Calculated properties

GGA-PBEsol run on SrCaPbTiO6 [I-4] finished: calculated energy gap = 1.82 eV
B3LYP run on Sn3Si2 [Cm], -3% biaxial strain in the (001) plane finished: calculated lowest direct bandgap = 1.111 eV
CHGNet 0.3.0 (machine-learned potential) run on Mn3Co6Ga2Sn [P-3m1], -3.6% uniaxial strain along [0001] finished: cell volume per atom = 12.2 Å³/atom
LDA (VWN) run on Fe7Ru [Im-3m] finished: density of states N(E) averaged over approximately EF ± 0.2 eV = 1.139 states/eV per atom, electron spin polarization in an energy window around EF = 39.60 %, largest on-site spin moment = 2.252 Bohr magnetons
SevenNet-l3i5 (machine-learned potential) run on BaSrCuO3 [Imm2], -2.25% biaxial strain in the (001) plane finished: cell volume per atom = 15.9 Å³/atom
GGA-PBEsol run on Na3Cl2Br [I4/mmm] (remark: without LO-TO splitting) finished: highest optical phonon frequency at Γ = 184 cm⁻¹
HSE06 hybrid DFT run on β-BaCu2S2 finished: calculated energy gap = 1.34 eV [experiment: BaCu2S2 (α, Pnma): band gap = 2.3 eV]
GGA-PBEsol run on Pb6ZnSe7 [R-3m], +3.6% uniaxial strain along [0001] finished: mean transverse normal strain = -1.337 %
GGA-PBE run on WMoN2 [Pnnm], +0.8% biaxial strain in the (001) plane finished: density of states N(E) averaged over approximately EF ± 0.2 eV = 0.457 states/eV per atom, average of the two in-plane principal stresses (tension taken as positive) = 5.619 GPa
r2SCAN+rVV10 run on LaPd5 [P6/mmm] finished: bulk modulus K = 147 GPa
GGA-PBE run on Zr2TiSiO8 [Cmmm], -2% uniaxial strain along [100] finished: strain energy = 4.874 meV per atom, tension-positive uniaxial stress = -7.036 GPa
vdW-DF-cx run on KBaH3 [Pm-3m] finished: calculated energy gap = 1.88 eV